{"formula": "Ca3Au3PSb2", "sg": "P-62m, No. 189", "xc": "PBEsol", "heat of formation [eV per atom]": -0.76}
{"formula": "Cu2ZrTe3", "sg": "C2/m, No. 12", "xc": "r2SCAN+D3(BJ)", "heat of formation [eV per atom]": -0.59}
{"formula": "AuAg", "sg": "Pmma, No. 51", "xc": "r2SCAN+SOC", "heat of formation [eV per atom]": -0.07, "observed": "Ag0.5Au0.5 (alloy, Fm-3m): formation enthalpy = -0.95 kcal/mol (solid solution)"}
{"formula": "L12 Pd3Cu", "xc": "PET-OMAD-S (machine-learned potential)", "heat of formation [eV per atom]": -0.05}
{"formula": "SrRuIrSi2", "sg": "I-4m2, No. 119", "xc": "r2SCAN+SOC", "heat of formation [eV per atom]": -0.86}
{"formula": "Sc2Si2O7", "sg": "P2_1/c, No. 14", "xc": "r²SCAN", "heat of formation [eV per atom]": -3.47}
{"formula": "Ag7AuAl6", "sg": "Amm2, No. 38", "xc": "r²SCAN", "heat of formation [eV per atom]": -0.07}
{"formula": "Cu4Tl3InTe8", "sg": "C2, No. 5", "xc": "SOGGA", "remark": "doubtful: it includes the strain energy of another functional's geometry", "heat of formation [eV per atom]": -0.07}
{"formula": "CeCoC2", "sg": "Cc", "xc": "PBEsol", "heat of formation [eV per atom]": -0.35}
{"formula": "Nb3CN2", "sg": "P-62m", "xc": "PBEsol", "heat of formation [eV per atom]": -1.03}
{"formula": "LaPd4Sn2", "sg": "P4_2/mnm, No. 136", "xc": "MS0", "remark": "doubtful: it includes the strain energy of another functional's geometry", "heat of formation [eV per atom]": -0.75}
{"formula": "PdCu3", "sg": "P6_3/mmc, No. 194", "xc": "HSE06", "remark": "doubtful: it includes the strain energy of another functional's geometry", "heat of formation [eV per atom]": -0.15}
{"formula": "RbSeS2", "sg": "P1, No. 1", "xc": "r²SCAN", "remark": "doubtful: it relaxed to a cell whose proportions differ from the given one's by over 8%", "heat of formation [eV per atom]": -0.60}
{"formula": "Ba2SrCaP2O", "sg": "Immm, No. 71", "xc": "SevenNet-0 (machine-learned potential)", "heat of formation [eV per atom]": -1.63}
{"formula": "RhPt2Ga2", "sg": "P-3m1, No. 164", "xc": "r²SCAN", "heat of formation [eV per atom]": -0.60}
{"formula": "Nb2W2Mo3C7", "sg": "P3m1, No. 156", "xc": "HSE06", "heat of formation [eV per atom]": -0.20}